Calculated properties

Formula, Space group, Method, AMSET electron drift mobility at T = 900 K [cm2/V·s], AMSET power factor at 900 K and optimal electron doping [μW/(cm K²)], Seebeck coefficient calculated with AMSET at 900 K and an electron concentration of 10¹⁹ cm⁻³ [μV/K], Maximum figure of merit zT under electron doping at 900 K using an assumed lattice thermal conductivity, AMSET electron mobility along the second-best axis at 900 K [cm2/V·s], Electron POP scattering rate at 900 K (undoped crystal) [per ps]
In2MoO6, "P4_2/mnm, no. 136", "AMSET without the carriers' screening of phonons (r2SCAN's bands fitted to HSE06's, with spin-orbit coupling)", 5, 2.4, -369, 0.19, 3, 464.7